Calculated properties

PBEsol predicts that a (110) slab of CoTi<sub>2</sub>Zn (P4/mmm, tetragonal) (4.2 Å slab) has a surface energy of 2.0 J/m². SG4 predicts that a (010) slab of ordered ZnSe<sub>0.5</sub>Te<sub>0.5</sub> (Cm, monoclinic) (4.1 Å slab) (remark: doubtful: it includes the strain energy of another functional's geometry) has a surface energy of 0.3 J/m². LDA predicts that a (100) slab of ordered Hf<sub>0.5</sub>Ti<sub>0.5</sub>N (C2/m, monoclinic) (13.9 Å slab) (remark: doubtful: it includes the strain energy of another functional's geometry) has a surface energy of 3.3 J/m². r²SCAN+D3(BJ)-ATM gives a (10-11) slab of ζ-C<sub>3</sub>V<sub>4</sub> (12.5 Å slab) a surface energy of 3.9 J/m². HSE06 gives the (100) surface of RhAg8 (I4/mmm) (8.5 Å film) (remark: doubtful: it includes the strain energy of another functional's geometry) a surface energy of 0.9 J/m². HSE06 gives the (010) surface of VCoNi2Si5 (Imm2) (7.6 Å film) (remark: doubtful: it includes the strain energy of another functional's geometry) a surface energy of 1.8 J/m². HSE12+SOC gives a (11-20) slab of Br<sub>6</sub>Hg<sub>2</sub>KNa (R-3, rhombohedral) (14.2 Å slab) (remark: doubtful: it includes the strain energy of another functional's geometry) a surface energy of 0.0 J/m². LDA gives the (110) surface of RuPdGa2 (Fm-3m) (10.7 Å film) (remark: doubtful: it includes the strain energy of another functional's geometry) a surface energy of 1.5 J/m². HSE06 gives a (100) slab of dicobalt nitride (Co<sub>2</sub>N) (Pnnm, orthorhombic) (10.6 Å slab) (remark: doubtful: it includes the strain energy of another functional's geometry) a surface energy of 2.2 J/m². HSE06 predicts that a (11-20) slab of BrF<sub>2</sub>Rb (R-3m, rhombohedral) (6.8 Å slab) has a surface energy of 0.1 J/m². rev-vdW-DF2 gives the (010) surface of ScZrGa4 (Imm2) (13.1 Å film) (remark: doubtful: it includes the strain energy of another functional's geometry) a surface energy of 1.7 J/m². HSE06 gives the (110) surface of Y2PdAg (P4/mmm) (9.9 Å film) (remark: doubtful: it includes the strain energy of another functional's geometry) a surface energy of 1.0 J/m². r²SCAN gives a (110) slab of In<sub>5</sub>S<sub>7</sub> (C2/m, monoclinic) (10.8 Å slab) a surface energy of 0.4 J/m². EAM (force field) predicts that a (101) slab of AgTi<sub>2</sub> (I4/mmm, tetragonal) (5.6 Å slab) has a surface energy of 1.4 J/m². PET-OMat-S (machine-learned potential) gives a (11-20) slab of In<sub>4</sub>MgNi<sub>2</sub> (R-3m, rhombohedral) (10.7 Å slab) a surface energy of 0.7 J/m². r²SCAN gives a (100) slab of ordered Sn<sub>1.5</sub>Ge<sub>2.5</sub>C (Imm2, orthorhombic) (7.7 Å slab) a surface energy of 0.7 J/m². HSE06 gives a (100) slab of AlCaPt (Pnma, orthorhombic) (14.2 Å slab) (remark: doubtful: it includes the strain energy of another functional's geometry) a surface energy of 1.2 J/m². PBEsol predicts that a (100) slab of LaNRh<sub>2</sub>Si<sub>2</sub> (I4/mmm, tetragonal) (8.0 Å slab) has a surface energy of 1.9 J/m². PBEsol+SOC predicts that a (100) slab of Cu<sub>4</sub>Ni<sub>3</sub> (C2/m, monoclinic) (5.4 Å slab) (remark: doubtful: it includes the strain energy of another functional's geometry) has a surface energy of 2.3 J/m². PBEsol predicts that a (001) slab of AuBa<sub>2</sub>O<sub>4</sub> (I4/mmm, tetragonal) (12.9 Å slab) has a surface energy of 0.5 J/m². HSE06 gives a (100) slab of PtRuTa<sub>2</sub> (I4/mmm, tetragonal) (4.0 Å slab) (remark: doubtful: it includes the strain energy of another functional's geometry) a surface energy of 2.9 J/m². HISS predicts that a (010) slab of CoNiZr<sub>2</sub> (P2<sub>1</sub>/m, monoclinic) (8.0 Å slab) (remark: doubtful: it includes the strain energy of another functional's geometry) has a surface energy of 2.1 J/m². r²SCAN gives a (11-20) slab of CHf<sub>2</sub>Se (R3m, rhombohedral) (10.1 Å slab) a surface energy of 2.1 J/m². HSE06 gives a (110) slab of AsHSr (P2<sub>1</sub>/m, monoclinic) (6.3 Å slab) a surface energy of 0.3 J/m². PBEsol gives a (100) slab of plutonium(III) oxybromide (PuOBr) (P4/nmm, tetragonal) (6.1 Å slab) a surface energy of 0.8 J/m². PET-OMat-S (machine-learned potential) gives a (11-20) slab of GeInTe<sub>2</sub> (R-3m, rhombohedral) (6.4 Å slab) a surface energy of 0.3 J/m². PET-OMat-S (machine-learned potential) gives a (110) slab of ordered Hf<sub>0.8</sub>Zr<sub>0.2</sub>C (I4/mmm, tetragonal) (4.6 Å slab) a surface energy of 1.7 J/m². PBEsol predicts that the (10-10) surface of Ti3N (R-3c) (7.3 Å film) has a surface energy of 2.6 J/m². BEEF-vdW predicts that a (100) slab of AlRh<sub>3</sub> (I4/mmm, tetragonal) (5.7 Å slab) (remark: doubtful: it includes the strain energy of another functional's geometry) has a surface energy of 2.2 J/m². HSE06 gives the (001) surface of YNiAu (P21/c) (10.3 Å film) (remark: doubtful: it includes the strain energy of another functional's geometry) a surface energy of 1.4 J/m². HSE06 gives a (100) slab of As<sub>3</sub>Ga<sub>4</sub>InP<sub>2</sub> (I-4m2, tetragonal) (6.0 Å slab) a surface energy of 0.7 J/m². LDA predicts that a (100) slab of BaCoGe<sub>2</sub>Rh (I-4m2, tetragonal) (6.1 Å slab) (remark: doubtful: it includes the strain energy of another functional's geometry) has a surface energy of 1.4 J/m².